First-principles data

r2SCAN+rVV10 gives O adsorbed on clean Ag(111), coverage 27.8 nm⁻² (in-plane supercell area: 0.86 nm2) (remark: a rebuilt layer, which a real surface needn't reach; the slab may be too thin) a mean Bader atomic charge qB of added O bonded to 4 neighboring Ag, one or more of them over 0.6 Å higher than the O of -0.99 e and an avg. O-Ag bond length (added O bonded to 4 Ag, ≥1 of them over 0.6 Å above it) of 2.145 Å. r2SCAN+rVV10 predicts that F-substituted GaN(0001) (3.8 N per nm² → 3 F each, F/Ga_top = 3/4) (in-plane supercell area: 1.05 nm2) (remark: a rebuilt layer, which a real surface needn't reach; the polar slab has an unscreened field) has a mean Bader atomic charge qB of added F bonded to 2 neighboring Ga, one or more of them over 0.6 Å higher than the F of -0.77 e and an avg. F-Ga bond length (added F bonded to 2 Ga, ≥1 of them over 0.6 Å above it) of 1.935 Å. r2SCAN+rVV10 predicts that β-Si3N4(10-10) with 4.5 NH2 and 4.5 NH per nm², after adsorbing 3.0 HCl per nm² (1.32 nm² cell) has a mean Bader charge (added Cl held by hydrogen bonds alone) of -0.79 e. r2SCAN+rVV10 predicts that initially bare amorphous Al2O3, after adsorbing 0.9 HBr per nm² (1.11 nm² cell) (remark: a rebuilt layer, which a real surface needn't reach; one patch of a glass that a learned potential made) has a ⟨q_Bader⟩, added H, CN_O = 1 of 0.62 e and an average H–O bond length of added H bonded to 1 O of 0.959 Å. r2SCAN+rVV10 predicts that an otherwise bare anatase TiO2(001) slab carrying 0.8 adsorbed HBr per nm² (in-plane supercell area: 1.28 nm2) (remark: a rebuilt layer, which a real surface needn't reach; the starting surface has a lower form) has a ⟨q_Bader⟩, added H, CN_O = 1 of 0.61 e and an average H–O bond length of added H bonded to 1 O of 0.965 Å. r2SCAN+rVV10 gives initially bare Au(100), after adsorbing 5.9 S per nm² (1.34 nm² cell) (remark: a rebuilt layer, which a real surface needn't reach) a ⟨q_Bader⟩, added S, CN_Au = 3 of -0.31 e and an average S–Au bond length of added S bonded to 3 Au of 2.351 Å.